Simulation summary

DFT-r2SCAN gives Ba4Mg3In [P4/mmm] an interband imaginary permittivity ε″ at 3 eV of 6.6 and an interband imaginary permittivity ε″ at 5 eV of 2.5. DFT-r2SCAN gives ScZr₂Rh₂ [Cmcm] a volume of 18.3 Å^3/atom. DFT-r2SCAN gives Pd8As [I4/mmm] an optical reflectivity R at 450 nm of 63 %, an optical reflectivity R at 550 nm of 69 %, an optical reflectivity R at 633 nm of 72 % and an optical reflectivity R at 650 nm of 72 %. DFT-r2SCAN predicts that Sc₃Ir₄In [R3̄m] (remark: metallic, and in good metals electrons carry most of the heat) has a Pugh ratio (K/G) of 1.99, a compressional wave velocity of 4.93 km s⁻¹, a shear-wave speed cs of 2.70 km s⁻¹, a mean sound velocity vm of 3.02 km s⁻¹, a ΘD of 352 K and a minimum lattice contribution to the thermal conductivity of 0.89 W/mK. DFT-r2SCAN predicts that Ca2AgSi2 [C2/m] has an interband imaginary permittivity ε″ at 3 eV of 15 and an interband imaginary permittivity ε″ at 5 eV of 6.2. DFT-r2SCAN predicts that LaPd₂GeP [I4mm] has a ρλ along the worst axis of 17.3 ×10⁻¹⁶ Ω m². DFT-r2SCAN gives Zn₃P₂S₈ [P3̄m1] a zz component of the Zn electric-field-gradient tensor in its principal axis system of 4.30 ×10²¹ V/m², a η of the EFG at Zn of 0.01, a Zn quadrupolar coupling constant CQ (absolute value) of 12.7 MHz, a frequency of the uppermost Zn NQR line of 3.81 MHz and a zz component of the P electric-field-gradient tensor in its principal axis system of 0.00 ×10²¹ V/m². r2SCAN+rVV10 predicts that C₃₂H₂₄N₂O₂ [C2] has a mean Bader basin volume V_Bader of C of 10.6 Å³, a mean Bader basin volume V_Bader of H of 6.7 Å³, a mean Bader basin volume V_Bader of O of 18.7 Å³ and a mean Bader basin volume V_Bader of N of 10.4 Å³.